Calculated properties

crystal  space group  case  theory  remark  result  observed
α-quartz silica  -  (0001) facet, 11.0-Å-thick slab  r2SCAN meta-GGA  -  EA 4.63 eV  SiO2 (amorphous): electron affinity = 0.9 eV (298 K)
3C-SiC  F-43m  (110) surface, 7.7 Å film, hydrogen-capped  DFT (PBEsol)  -  ionisation energy 5.12 eV  -
B2 rubidium bromide  -  (110) facet, 11.5-Å-thick slab  DFT (PBE)  doubtful: it includes the strain energy of another functional's geometry  surface energy σ 0.12 J m⁻²  -
Ag2CuAl3  P3m1  Zn substituting for Al (next to 3 Ag and 9 Al), 1 in 12  DFT (PBE)  -  density of states within about 0.4 eV of the Fermi energy 0.310 states/eV per atom  -
platinum ditelluride (PtTe2)  No. 12  -  r2SCAN+rVV10  -  density of states within about 0.4 eV of the Fermi energy 0.354 states/eV per atom  -
Ba3Mo2O7  No. 139  neutral v_Ba (9-fold site), simulation box of 24 atoms  DFT (PBEsol)  -  mean outward NN displacement Δr around the defect 0.027 Å; largest atomic shift in the host crystal 0.112 Å  -
tantalum carbide (TaC)  No. 139  B_C, doped at 1 in 16, biaxially strained by -1.6% in the (001) plane  DFT (PBEsol)  -  density of states within about 0.4 eV of the Fermi energy 0.312 states/eV per atom  -
ordered Mg0.4Cd0.2Zn0.4S  No. 160  (11-20) facet, 7.9-Å-thick slab  HSEsol  -  ionisation energy 6.81 eV  -
zinc silicon nitride (ZnSiN2)  No. 14  -  r2SCAN meta-GGA  -  average high-frequency dielectric constant 4.612; isotropically averaged refractive index n(λ → ∞) 2.147  ZnSiN2 (Pna21): refractive index = 2.18 (film, at 676.4 nm, in the basal plane, TM guided mode, assumed to be n_y)
Ba2PtAuAs2  P-6m2  -  DFT (PBE)  -  lattice parameter a 4.460 Å; c lattice constant 9.516 Å; crystallographic density Dx 8.273 g/cm³; average nearest-neighbor distance 2.864 Å; shortest interatomic contact 2.575 Å  -
ordered Ge0.8Si0.2  No. 12  (100) facet, 5.7 Å thick hydrogen-passivated film  DFT-LDA  -  EA 3.16 eV  -
CaPd2As2  No. 139  (100) facet, 8.7-Å-thick slab  DFT (PBE)  -  average nearest-neighbor distance 2.603 Å; distance between the top and bottom atomic planes of the slab 7.044 Å; shortest interatomic contact 2.462 Å  -
ZB indium phosphide  -  -  mBJ  -  theoretical largest spacing between adjacent energy levels near the Fermi level 1.643 eV; theoretical HOMO-LUMO gap 1.643 eV  band gap = 1.34 eV (zincblende, 300 K, direct)
ordered Sn0.5Ge0.5Se0.5Te0.5  No. 6  ultrathin sheet, 3 monolayers  HSE06@PBE  -  theoretical bandgap 0.74 eV  -
ordered In0.5Ga0.5Se0.5Te0.5  No. 160  ultrathin sheet, 3 monolayers  HSE06 hybrid DFT  doubtful  EA 4.29 eV  -
ordered MoS0.25Se1.75  No. 156  neutral v_Mo (site 3 of 4), simulation box of 36 atoms  LAK  doubtful: the moment doesn't fit the electron count, so bands are partly filled on this k-mesh  net spin magnetisation per cell 0.748 Bohr magnetons; maximum atom-resolved spin moment 0.101 Bohr magnetons  -
WSeS  P3m1  Mo substituting for W (next to 6 S), 1 in 12  PBE+D3(BJ)  -  lattice parameter a 3.219 Å; c lattice constant 18.62 Å; average of the 6 shortest interatomic distances from the doping site 2.421 Å; relative change in volume per atom -0.069 %  -
ordered Zn0.5Cd0.5Sc2O4  No. 160  -  DFT (PBEsol)  -  electron effective mass m* 0.51 m_0  -
Ca2Sb  No. 139  (100) facet, 4.7-Å-thick slab  DFT (PBEsol)  -  EA 2.39 eV  -
gallium selenide (GaSe)  -  neutral Ga_Se in a sheet, simulation box of 32 atoms  DFT (PBEsol)  -  theoretical largest spacing between adjacent energy levels near the Fermi level 0.796 eV; theoretical HOMO-LUMO gap 0.292 eV  -
ScBiSb2Se2Te4  -  ultrathin sheet  DFT (PBE)  doubtful  EA 4.56 eV  -
CaB6  Pm-3m  (110) surface, 14.6 Å film  LAK  doubtful: it includes the strain energy of another functional's geometry  surface energy σ 3.18 J m⁻²  -
BaSrZrSnO6  No. 82  -  DFT (PBEsol)  -  volume per atom 13.9 Å3/atom  -
niobium phosphide (NbP)  No. 109  (110) facet, 3.5-Å-thick slab  MS2  -  WF 4.24 eV  -